Computed values

Nb₃Si₂ (No. 127) / MS1 / density of electronic states g(E) within roughly 0.2 eV on either side of the Fermi level: 0.638 states/eV per atom
Pt2NiSi3 (R3m) / r2SCAN / density of electronic states g(E) within roughly 0.2 eV on either side of the Fermi level: 0.369 states/eV per atom
TlPt₂Np₂ (No. 127) / PBEsol (remark: not the ground state) / density of electronic states g(E) within roughly 0.2 eV on either side of the Fermi level: 3.206 states/eV per atom / spin polarisation in the vicinity of the Fermi level: 82.31 % / largest single-site spin moment (m_max): 3.330 Bohr magnetons
Al₅CuAgCo (No. 156) / LDA / density of electronic states g(E) within roughly 0.2 eV on either side of the Fermi level: 0.321 states/eV per atom
IrPt2PdSi4 (Pm), -0.8% uniaxial strain along [001] / r²SCAN+rVV10 / density of electronic states g(E) within roughly 0.2 eV on either side of the Fermi level: 0.217 states/eV per atom
Sn₃CoNi₃ (No. 8) / optPBE-vdW / density of electronic states g(E) within roughly 0.2 eV on either side of the Fermi level: 0.806 states/eV per atom / spin polarisation in the vicinity of the Fermi level: -31.82 % / largest single-site spin moment (m_max): 1.148 Bohr magnetons
Fe₃C (No. 167), UUD spin structure / AM05 / density of electronic states g(E) within roughly 0.2 eV on either side of the Fermi level: 1.250 states/eV per atom / spin polarisation in the vicinity of the Fermi level: 9.59 % / largest single-site spin moment (m_max): 1.343 Bohr magnetons / energy difference E − E(ferromagnetic start): 83.63 meV per Fe atom
CdAg₂Mg (No. 123) / PBEsol / density of electronic states g(E) within roughly 0.2 eV on either side of the Fermi level: 0.269 states/eV per atom
CuAu (No. 221), (001) plane strained biaxially by -1.2% / r2SCAN / density of electronic states g(E) within roughly 0.2 eV on either side of the Fermi level: 0.292 states/eV per atom / average Fermi velocity: 11.13 10⁵ m/s / half-trace of the in-plane stress tensor (compression negative): 1.064 GPa
RuGa (Immm) / WC / density of electronic states g(E) within roughly 0.2 eV on either side of the Fermi level: 0.746 states/eV per atom / average Fermi velocity: 4.247 10⁵ m/s
TiNb2CrN4 (R3m) / r2SCAN / density of electronic states g(E) within roughly 0.2 eV on either side of the Fermi level: 0.418 states/eV per atom / spin polarisation in the vicinity of the Fermi level: 0.86 % / largest single-site spin moment (m_max): 2.504 Bohr magnetons
VW₂S₅Te (No. 156), constrained to the W₂ZrS₅Te lattice / r²SCAN+D3(BJ) / density of electronic states g(E) within roughly 0.2 eV on either side of the Fermi level: 0.098 states/eV per atom / spin polarisation in the vicinity of the Fermi level: 60.65 % / Voigt–Reuss–Hill shear modulus: 29.89 GPa / E_Hill: 70.66 GPa / elastic stiffness coefficient c11: 161.4 GPa / elastic stiffness coefficient c12: 33.81 GPa
Hf6Ga2C (P4/mmm) / BEEF-vdW / density of electronic states g(E) within roughly 0.2 eV on either side of the Fermi level: 0.784 states/eV per atom
RuNiSmGe₂ (No. 119) / r2SCAN / density of electronic states g(E) within roughly 0.2 eV on either side of the Fermi level: 1.215 states/eV per atom / spin polarisation in the vicinity of the Fermi level: 65.97 % / largest single-site spin moment (m_max): 5.545 Bohr magnetons
MoHfO₅ (No. 38), under 2 GPa / r2SCAN / density of electronic states g(E) within roughly 0.2 eV on either side of the Fermi level: 0.348 states/eV per atom
WV₄C₄N (No. 166) / TM / density of electronic states g(E) within roughly 0.2 eV on either side of the Fermi level: 0.505 states/eV per atom
PbNb₅ (No. 65), shear strain of +1.2% between the [001] and [100] directions / r2SCAN / density of electronic states g(E) within roughly 0.2 eV on either side of the Fermi level: 0.793 states/eV per atom / elastic strain energy: 0.623 meV atom⁻¹ / τ: 0.881 GPa
Ga₃Ag₄InSr₂ (No. 115) / SCAN / density of electronic states g(E) within roughly 0.2 eV on either side of the Fermi level: 0.430 states/eV per atom
NiAs-type SnIr, (112̄0) plane strained biaxially by -0.75% / HSE06 / density of electronic states g(E) within roughly 0.2 eV on either side of the Fermi level: 0.283 states/eV per atom / average Fermi velocity: 10.37 10⁵ m/s / elastic strain energy: 1.411 meV atom⁻¹ / half-trace of the in-plane stress tensor (compression negative): -1.691 GPa
W5Mo (P4/mmm) / HSE06 / density of electronic states g(E) within roughly 0.2 eV on either side of the Fermi level: 0.360 states/eV per atom
AlPdLa (No. 12) / r2SCAN / density of electronic states g(E) within roughly 0.2 eV on either side of the Fermi level: 0.478 states/eV per atom / Voigt–Reuss–Hill shear modulus: 31.62 GPa / E_Hill: 82.49 GPa / Poisson's ratio (Hill): 0.305 / longitudinal wave velocity of the polycrystalline aggregate: 4.167 km/s / speed of sound (shear waves, polycrystal): 2.208 km/s
BaSrNi2Zn2Ge4 (C222) / LDA / density of electronic states g(E) within roughly 0.2 eV on either side of the Fermi level: 0.494 states/eV per atom
CaPd3B (Pm-3m) / EV93 / density of electronic states g(E) within roughly 0.2 eV on either side of the Fermi level: 0.715 states/eV per atom
SnZnCu₂Se₂Te₂ (No. 5), uniaxial strain ε = +1.5% along [001] / LDA / density of electronic states g(E) within roughly 0.2 eV on either side of the Fermi level: 0.107 states/eV per atom
SrFe2Se6 (P-31m) / r2SCAN / density of electronic states g(E) within roughly 0.2 eV on either side of the Fermi level: 0.421 states/eV per atom / spin polarisation in the vicinity of the Fermi level: -11.34 % / largest single-site spin moment (m_max): 3.038 Bohr magnetons
Ca2Al3Ga5 (Amm2) / optPBE-vdW / density of electronic states g(E) within roughly 0.2 eV on either side of the Fermi level: 0.244 states/eV per atom
SnCu₈Ge (No. 89) / r²SCAN+SOC / density of electronic states g(E) within roughly 0.2 eV on either side of the Fermi level: 0.236 states/eV per atom
Mo₄W₃ (No. 139) / optPBE-vdW (remark: doubtful) / density of electronic states g(E) within roughly 0.2 eV on either side of the Fermi level: 0.534 states/eV per atom
PbY₃C (No. 221), (110) plane strained biaxially by +1.6% / r2SCAN / density of electronic states g(E) within roughly 0.2 eV on either side of the Fermi level: 0.471 states/eV per atom / elastic strain energy: 6.682 meV atom⁻¹ / half-trace of the in-plane stress tensor (compression negative): 2.816 GPa
MoSnSe₄ (No. 12) / rVV10 / density of electronic states g(E) within roughly 0.2 eV on either side of the Fermi level: 0.640 states/eV per atom
Hf2Mn (I4/mmm) / PBEsol / density of electronic states g(E) within roughly 0.2 eV on either side of the Fermi level: 1.438 states/eV per atom / average Fermi velocity: 2.508 10⁵ m/s / Voigt–Reuss–Hill shear modulus: 31.79 GPa / E_Hill: 88.52 GPa / elastic stiffness coefficient c11: 257.4 GPa / elastic stiffness coefficient c12: 76.44 GPa
Co₂NiGe₂ (No. 127), under 20 GPa / SG4 / density of electronic states g(E) within roughly 0.2 eV on either side of the Fermi level: 0.636 states/eV per atom